Calculated properties

## a-InGaZnO4 at a low density of 5.53 g/cm³, O atom (bonded to 3 In and 1 Ga at 2.00 to 2.26 Å), defect-free, quenched sample 3
LAK on r²SCAN geometries results
remark: such values missed their lab check; a learned potential made the glass
nuclear quadrupole coupling constant C_Q of ¹⁷O: -2.42 MHz